Formula, Space group, Theory, Result
Ca2Zn2Al, "Immm, #71", r2SCAN, bulk modulus 48 GPa
Sr2Rh4PtSn3, "P-4m2, #115", r2SCAN, colour CIELAB (L*) 77; colour CIELAB (a*) 1; colour CIELAB (b*) 3; colour CIELAB (C*) 3
Y2Au3Al, "Fmmm, #69", r2SCAN, states at Fermi level with spin-orbit coupling 0.61 per eV per atom
Tl2Mn(H2P2O7)2·2H2O, "P-1, #2", r²SCAN+U, site moments (Mn) 4.28 μB
Ni3Ir, "P6_3/mmc, #194", r2SCAN, "sizes of spin moments (with spin-orbit coupling, Ni) 0.89 μB; sizes of spin moments (with spin-orbit coupling, Ir) 0.88 μB; net spin moment (with spin-orbit coupling) 3.39 μB per formula unit"
Rh3AgZn4, P4/mmm, r2SCAN, volume 13.7 Å³/atom
stibioclaudetite (SbAsO3), -, r²SCAN+rVV10, shear modulus 19.0 GPa; Young's modulus 45.2 GPa; Poisson ratio 0.19; density 5.12 g/cm³; hydrostatic bulk modulus 24.3 GPa; universal anisotropy index 0.39
BaNiZn11, C2/m, r2SCAN, nearest neighbours (Ni–Zn) 2.49 Å; nearest neighbours (Zn–Zn) 2.49 Å; nearest neighbours (Ba–Zn) 3.28 Å
YCo3Ga2, "P6/mmm, #191", r2SCAN, log moment slope with log volume 1.39; hydrostatic bulk modulus 130 GPa
Sr4Al6CrO16, "I-4m2, #119", r²SCAN shifted to the HSE06 gap, onset of direct absorption at 1 per μm 4.56 eV; calculated onset above band gap 0.49 eV; onset of direct absorption at 10 per μm 4.73 eV; direct absorption at 589 nm 0.00 per μm; efficiency of an ideal solar cell 0.5 μm thick by direct absorption 0.0 %
V3C2, R-3c, r2SCAN, states at the Fermi level 0.71 per eV per atom
Ca2Ir2InAl3, "Cm, #8", r2SCAN, nearest neighbours (Ir–Al) 2.49 Å; nearest neighbours (Ir–In) 2.72 Å; nearest neighbours (Ca–Ir) 2.87 Å